Computed values

Task: estimate the EV93 result for a (001) slab of Fe₂Co₃Pt₄ [C2/m, monoclinic] (film thickness 22.5 Å).
Answer: work function 3.8 eV

Q: What does HSE06 give for a (010) slab of monoclinic lanthanum cobalt manganite (film thickness 8.1 Å)?
A: The electron affinity is 4.1 eV.